monoclinic zirconium dioxide (P21/c), Se(O), charge -1, spin 1/2, on the O site with 3 Zr at a mean 2.09 Å, about C1 symmetry, nucleus: Zr with 7 O at 2.04 to 2.34 Å and 1 Se at 3.42 Å, 4.03 Å from the atom with the most spin by PBEsol on HSE06 geometries → N↑ − N↓ in the atom's Voronoi cell 0.037 electrons
gas-phase dissociation Co(vtms)(CO)2(NO) → Co(CO)2(NO) + SiMe3(vinyl), vtms: vinyltrimethylsilane by PBE0-D3(BJ)//ωB97X-D3(BJ) (remark: not checked against measurements) → D_0 1.15 eV
h-boron nitride, B(N)-B(N) complex, at the measured lattice, charge +1, spin 1/2, about Cs symmetry, nucleus: B with 2 N at 1.41 to 1.42 Å and 1 B at 1.62 Å, 1.62 Å from the atom with the most spin, mean of 2 alike by r2SCAN on HSE06 geometries → ¹¹B nuclear quadrupole coupling eQV_zz/h 4.32 MHz, N↑ − N↓ in the atom's Voronoi cell -0.004 electrons
monoclinic hafnia, Ta(Hf)-In(Hf) complex, global-minimum configuration found for each charge state by HSE06 hybrid DFT (remark: not checked against measurements) → relaxation volume ΔV_rel of the 0 charge state -0.9 Å3, dE_f/dε for biaxial strain in the (001) plane, tension positive, q = 0 35 meV/%, formation energy change per unit tensile strain under [100] uniaxial stress, defect charge 0 8 meV/%
hexagonal gallium nitride, F(i)-Zn(Ga) complex, charge -1, spin 1/2, about Cs symmetry, nucleus: N with 3 Ga at 1.89 to 1.94 Å, with the most spin by DD-PBE0 on HSE06 geometries → isotropic ¹⁴N hfcc 30.0 MHz, axial part b of the ¹⁴N hyperfine interaction (A∥ = a_iso + 2b) 38.3 MHz, CQ(¹⁴N) 3.93 MHz, N↑ − N↓ in the atom's Voronoi cell 0.790 electrons
low-cristobalite SiO2(101) (single-silanol coverage: 4.9 nm⁻²), band of the torsion of OH bonded to Si (mixed with the bend of OH bonded to Si; one mode per cell) at the reacting site after the step O-HfI3* + NH3 → O-HfI2(NH2)* + HI (earlier: HfI4 binds at O-H and loses I as HI), simulation cell of 1.6 nm² by r2SCAN+rVV10 (remark: not checked against measurements; the product may have lower forms) → infrared intensity I⊥ (per cell, field perpendicular to the surface plane) 30 km/mol
SiO2/4H-SiC(1-100), C atom (bonded to 4 Si at 1.86 to 1.90 Å; 2.3 Å from the defect's centre; 3.7 Å into the 4H-SiC from the interface) at interstitial H (charge -1; 5.5 Å into the 4H-SiC from the interface) in a stack by r2SCAN ΔSCF on HSE06 geometries (remark: atoms' shifts narrowly missed their lab check; one small model of the interface) → ΔBE(C 1s) vs. the interior average of defect-free 4H-SiC -0.66 eV
β-Si3N4(0001) surface with 6.0 OH and 6.0 NH groups per nm², Zn atom (in C2H5Zn; bonded to C, and to O of the surface) of the adsorbed product of the step O-H* + ZnEt2 → O-ZnEt* + C2H6, surface concentration Γ = 0.67 nm⁻² by PBEsol ΔSCF on r2SCAN+rVV10 geometries (remark: its lab check passed, but had no case like this; the surface is metastable, as it has a lower form; its calibration, in a metal, may not carry over; the product may have lower forms) → Zn 2p3/2 core-level binding energy (CLBE, from the surface's pre-adsorption vacuum level, aligned to one measured peak) 1028.43 eV
cubic indium(III) oxide, Al(In), charge state +1, C2 symmetry by r2SCAN meta-GGA → ⟨d(Al–O)⟩ over 6 O neighbors of the defect Al 1.973 Å, net μ_spin 1 μB
hexagonal La2O3 (P-3m1), Y on La's site next to Y on La's site, in its lowest form at each charge by r2SCAN meta-GGA (remark: not checked against measurements) → Ω_rel for q = +1 with EF at the valence-band maximum -11.4 Å3, relaxation volume in charge state +1 with the Fermi level at the conduction band minimum -11.1 Å3
4H-silicon carbide, P(C)-Mg(Si) complex, 4H polytype, charge +2, spin 3/2, on the quasi-cubic site of C and the quasi-cubic site of Si, about C3v symmetry, nucleus: Si with 4 C at 1.85 to 1.93 Å, 1.89 Å from the atom with the most spin, mean of 3 alike by HSE06 hybrid DFT (remark: the isotropic part lacks core polarization) → eigenvalue of A(²⁹Si) closest to zero 7.00 MHz, median-magnitude eigenvalue of A(²⁹Si) 9.41 MHz, silicon-29 hyperfine interaction along the principal axis of strongest coupling 9.50 MHz
amorphous In-Ga-Zn oxide (In:Ga:Zn = 2:3:1), O atom (bonded to 1 In and 2 Zn at 1.92 to 2.06 Å), defect-free, quenched sample 6 by r2SCAN with semicore states (remark: such values missed their lab check; a learned potential made the glass) → C_Q(¹⁷O) 3.77 MHz
a-InZnO (In:Zn = 5:1), O atom (bonded to 3 In and 1 Zn; 3.99 Å from the defect) at an O vacancy holding one H (charge -1; as H on metal; the missing O was bonded to 4 In; nearest metals In at 1.7 Å, In at 2.4 Å, In at 2.4 Å, In at 2.8 Å and Zn at 3.4 Å) by r2SCAN meta-GGA (remark: such values missed their lab check; a learned potential made the glass; metals trap two of the electrons, and in HSE06 such forms are almost never as stable as charge +1) → C_Q(¹⁷O) 1.78 MHz, η (EFG) 0.84
the gas-phase ligand exchange WO2Cl2 + SiH(CH3)3 → WH(O)2Cl + SiCl(CH3)3 by PW6B95-D3(BJ)//ωB97X-D3(BJ) (remark: not checked against measurements) → ΔH of reaction at 298 K 16.6 kJ/mol
molybdenite (molybdenum disulphide) (P63/mmc), P(S)-C(S) complex, 2H polytype, at the measured lattice, charge -1, C3v symmetry, local vibrational mode: the highest of 2, 2-fold degenerate by HSE06 hybrid DFT → ω_harm 718 cm⁻¹
the reaction Ru(acac)2(CO)2* → Ru(acac)(CO)2* + acac* on Ru(0001) precovered with 23.9 B per nm², 1.59 nm² cell, acac: acetylacetonate by optB88-vdW//rev-vdW-DF2 (remark: the same calculation in rev-vdW-DF2 missed its lab check on clean surfaces' barriers; the surface itself rearranges; the search may have missed a lower arrangement of the layer; only an estimate, as no saddle converged) → barrier height from the adsorbed reactant to the transition state 1.86 eV, transition-state energy referenced to the vapour-phase reactant -0.23 eV
HfAl2O5 in the amorphous state, reaction Hf-O + NH3 → Hf-NH2 + H-O of one molecule with one Hf-O bond, pre-reaction complex, site: 1.96 Å Hf–O bond selected for low product energy, Hf coordinated by 6 O, leaving O by 2 Hf, angle to the bond 139° by r2SCAN+rVV10 (remark: a learned potential made the glass; other bonds change too) → interatomic distance from the attacked Hf center to the leaving-group O 1.96 Å, Hf–N_mol distance at the attacked Hf 3.50 Å, N–H distance (N from the molecule, H the transferred atom) 1.02 Å, r(leaving O···transferred H) 1.84 Å
ZnInGaO4 (R3m), Se on O's site, ordered model, (1 Ga + 3 Zn)-coordinated O site, neutral, 1e20 defects/cm³ by PBEsol (partly with r2SCAN force constants) + T-matrix and Boltzmann transport (remark: the same calculation in r2SCAN missed its lab check; the real, disordered material conducts heat much less well) → mode-averaged phonon scattering rate at 1.5 THz due solely to defect-induced mass disorder 0.59 ns⁻¹
bimolecular gas-phase exchange Ta(CH3)3Cl2 + Zn(C2H5)2 → Ta(C2H5)(CH3)2Cl2 + Zn(C2H5)(CH3) by ωB97X-D3(BJ) → singlet TS entropy with respect to the isolated reactants (step 2 of 2, 298 K, 1 bar) -206.6 J/(mol K), ΔZPE‡ relative to separated reactants (singlet path, step 2 of 2) 6.9 kJ/mol
ZrO2:Sn (Pca2₁, Sn on 6.25% of cation sites), (111) film, biaxial strain ε = -2%, one quasi-random cation arrangement in a Zr30Sn2O64 cell by DFT-LDA (remark: not checked against measurements) → lattice parameter a 5.172 Å, unit-cell parameter b 4.976 Å, c 4.997 Å
one adsorbed Mg atom on an Mo(211) substrate by RPBE (remark: the same calculation in r2SCAN+rVV10 missed its lab check on metal adatoms) → atomic adsorption energy with respect to the isolated atom (negative means binding) -2.003 eV
the aqueous cleavage of the Si-N bond of Si(OSiH3)(NH2)2-NHSiH3 (a cluster model of silicon oxynitride) by OH⁻ with N(CH3)4⁺, 3 further explicit waters, etchant at 1 mol/L, its parts already together, associative path by ωB97M-V/SMD//B3LYP-D4 (remark: this method missed its lab check; probably overstates the barrier, as another protonated group would leave first; ωB97M-V's Si-N barriers are far below those from measured etch rates) → gas-phase electronic component of the free-energy barrier at 25 °C 112.9 kJ/mol, implicit solvation contribution to the free energy barrier at 25 °C -53.9 kJ/mol, ΔZPE‡ at 25 °C -4.7 kJ/mol, thermal enthalpy correction to ΔG‡ (excluding ZPE) at 25 °C -0.8 kJ/mol, entropy term (-TΔS) of the free energy barrier at 25 °C 3.4 kJ/mol
niobium disilicide (P6222), Co(Nb), rich limits from the elemental reference phases or the onset of spontaneous vacancy formation, neglecting secondary compound phases by RPBE on r2SCAN geometries (remark: not checked against measurements) → Co impurity formation energy in the Nb-rich limit, referenced to bulk Co 2.03 eV, Co impurity formation energy in the Si-rich limit, referenced to bulk Co 0.45 eV
zinc-blende gallium phosphide, Si(Ga)-Si(Ga) complex, charge 0, Cs symmetry, local vibrational mode: the 4th highest of 6, shared by the defect's Si and Si by r2SCAN meta-GGA (remark: the structure may be metastable in r2SCAN) → Δω_harm (²⁸Si → ³⁰Si, both defect Si atoms) -9.4 cm⁻¹